Computed values

compound  symmetry  functional  highest polar longitudinal frequency [cm-1]
rhombohedral AlFeO3  R-3  r2SCAN+U and HSE06  782
rhombohedral MoLa3O6  R-3  r2SCAN+U and HSE06  586
monoclinic B4C  Cm  r²SCAN  1651
tetragonal In2Zn5Te8  I-4m2  r2SCAN and r2SCAN+rVV10  215
rhombohedral RhAgS2  R-3m  r²SCAN  381
monoclinic W2CuLuO8  P2/c  r²SCAN  884
Mg2MoO4  P4122  r2SCAN+U and HSE06  754
monoclinic AgP2  P21/c  r²SCAN  452
orthorhombic MnNiMg14O16  Pmmm  r2SCAN+U and HSE06  709
monoclinic Ga2Te5  Cc  r2SCAN and r2SCAN+rVV10  250
monoclinic AgMg3C4O12  C2  r2SCAN and HSE06  1585
cubic VNaCs2Cl6  Fm-3m  r2SCAN+U+rVV10 and HSE06  343
K2PdBr4  P4/mmm  r2SCAN and r2SCAN+rVV10  255
tetragonal TiBaN2  P4/nmm  r²SCAN  820
orthorhombic Ti2YLaO6  Pmc21  r2SCAN+U and HSE06  688
hexagonal SrAs2O6  P63/mcm  r²SCAN  780